{"compound": "the gas-phase reaction SiH3I → SiHI + H2", "method": "rev-vdW-DF2//PBE0-D3(BJ)", "remark": "not checked against measurements", "ΔH_rxn at 298 K [kJ/mol]": 167.6}
{"compound": "formation of Nb(CH₃O)₄(HCHO) and H₂ from Nb(CH₃O)₅ and a free H atom via gas-phase abstraction", "method": "r2SCAN-D4//ωB97X-D3(BJ)", "remark": "the same calculation in ωB97M-V missed its lab check on transition metals' reaction enthalpies", "heat of reaction ΔH at 298 K [kJ/mol]": -65.1}
{"compound": "gas-phase reaction Zr(OMe)3(OEt) → ZrH(OMe)3 + MeCHO", "method": "CCSD(T)//PBE0-D3(BJ)", "remark": "not checked against measurements", "heat of reaction at 298 K (ΔH, negative if exothermic) [kJ/mol]": 230.1}
{"compound": "gas-phase oxidative addition RhCp + SiH2Cl2 → Rh(SiH2Cl)CpCl", "method": "PBE0-D3(BJ)//ωB97X-D3(BJ)", "remark": "the same calculation in ωB97M-V missed its lab check on transition metals' reaction enthalpies", "heat of reaction ΔH at 298 K [kJ/mol]": -166.5}